Calculated properties

## molybdenum disilicide, (2 1 1̄) facet, C11b structure, unreconstructed, vicinal to (110), lowest-energy edge termination in PBEsol at midway chemical potentials, whose least coordinated atom is Si with 5 neighbours, stoichiometric
RPBE on rescaled PBEsol geometries results
remark: not checked against measurements
surface energy σ: 2.1 J/m²

## (1̄11) face of bare monoclinic HfO₂, ordered monolayer of the amine C12H27N (R-NH2 → RNH2*, R = dodecyl), 2.29 molecules per square nanometre, with 1 in the computational cell
r2SCAN+rVV10 on rev-vdW-DF2 geometries results
remark: not checked against measurements
grafting energy per molecule from the vapour onto the ungrafted surface (favourable when negative): -2.49 eV

## low-density a-InGaZnO₄ (ρ = 4.75 g/cm³), O atom (neighbours Ga at 1.88 Å (which has 4 O), In at 2.14 Å (5 O), In at 2.19 Å (5 O)), quenched structure 4, no defects, broadening of 1 eV, energy axis shifted so the ZnO peak matches experiment
LAK with a full core hole on r2SCAN geometries results
remark: such values missed their lab check; a learned potential made the glass
O K-edge XANES peak energy (peak 5 of 5): 545.2 eV

## c-C5(ads) → CCCCC(ads) on Ru(0001), ring-C5: a ring of bare carbon atoms
harmonic transition-state theory on optB88-vdW//rev-vdW-DF2 results
remark: the same calculation in rev-vdW-DF2 missed its lab check on barriers
log₁₀ of the forward rate constant kf (s⁻¹) at 200 °C: 9.9
log₁₀ of the forward rate constant kf (s⁻¹) at 300 °C: 10.5
log₁₀ of the forward rate constant kf (s⁻¹) at 400 °C: 10.9
lg(k_rev/s⁻¹) at 300 °C: -4.7